Computed values

V3Fe3Sn2 (P-6m2), under uniaxial strain of +3% in the [0001] direction by PET-OMat-S (machine-learned potential) => energy relative to the unstrained cell 9.031 meV/atom, uniaxial stress, positive in tension 6.241 GPa
O3-NaVS2 (R-3m), lattice parameters set to NaCrS2 values by PET-OMat-S (machine-learned potential) => lowest optical phonon at the zone centre (negative if imaginary) 141.9 cm⁻¹
Zr2AgCuSi4 (P-4m2) by PET-OMat-S (machine-learned potential) => lowest optical phonon at the zone centre (negative if imaginary) 104.1 cm⁻¹
SiGe (R3) by Tersoff (force field) (remark: doubtful: it relaxed to a cell whose proportions differ from the given one's by over 8%) => volume 19.3 Å³/atom
ordered Mg0.5Hg0.5Se (R3m), +1.6% biaxial strain in (0001), no Poisson relaxation by GGA-PBE => lowest optical phonon at the zone centre (negative if imaginary) 34.83 cm⁻¹
tungsten(IV) selenide, 2D slab, in-plane uniaxial ε = +6%, ⊥ shortest lattice translation by r²SCAN => work function 5.07 eV
MgZn5O6 (P3m1), -1% biaxial strain parallel to (0001) by GGA-PBE => volume 12.2 Å³/atom
InGa5SbAs5 (P3m1) by vdW-DF (remark: doubtful: it includes the strain energy of another functional's geometry) => formation energy -0.25 eV/atom
Co4GaGe3 (R3) by MACE-MPA-0 (machine-learned potential) => volume 12.4 Å³/atom
Sc4HfZrO10 (Amm2), -1.5% biaxial strain parallel to (001) by GGA-PBEsol => longest distance from Sc to its first shell of neighbours 2.261 Å, strain normal to the (001) plane 1.273 %
Al4TeSe2S (P3m1) by SevenNet-0+D3(BJ) (machine-learned potential) => lowest optical phonon at the zone centre (negative if imaginary) 21.94 cm⁻¹
TiIn (P4/mmm) by PW91 => lowest optical phonon at the zone centre (negative if imaginary) 160.7 cm⁻¹
MoIrAgCu (P3m1) by GGA-PBE => calculated band gap 0.00 eV
GaB5As6 (Pmm2), [001] axis strained by -3%, remaining dimensions unchanged by MACE-MPA-0 (machine-learned potential) => energy relative to the unstrained cell 8.835 meV/atom, uniaxial stress, positive in tension -6.384 GPa
GaInAsSb (C2/m) by SCAN => density of states within about 0.2 eV of the Fermi level 0.362 states/eV per atom
Hf3Si3N8 (Pm) by GGA-PBE => electron effective mass 0.60 m_e
cubic PbTiO3 (Pm-3m) by LDA => calculated band gap 1.60 eV
PbCdSSe (P3m1) by GGA-PBEsol (remark: doubtful) => electron effective mass 0.37 m_e
Na2Cl3 (R-3c) by PET-OMAD-S (machine-learned potential) => formation energy -1.23 eV/atom
BaSrHf2O6 (P4/mmm), +1.5% biaxial strain parallel to (001) by r²SCAN => strain normal to the (001) plane -0.680 %
ordered Sn0.5Ge0.5 (P6_3mc) by GGA-PBEsol => density of states at the Fermi level 0.025 states/eV per atom, energy relative to the zinc blende structure 14.47 meV/atom
rutile TiO2 (P42/mnm), +1% biaxial strain in the (001) plane by TPSS => energy relative to the unstrained cell 1.476 meV/atom, mean in-plane stress, positive in tension 3.542 GPa
NiTi2 (Fm-3m) by PET-OMat-S (machine-learned potential) => longitudinal speed of sound in a polycrystal 5.024 km/s, transverse speed of sound in a polycrystal 1.429 km/s, elastic Debye temperature 190.1 K
As2Sb2SeTe5 (Pm), +1% biaxial strain parallel to (001) by HSE06@PBE (remark: doubtful: the step to a band edge, which was taken from another method's bands, may not hold here) => calculated smallest direct gap 0.306 eV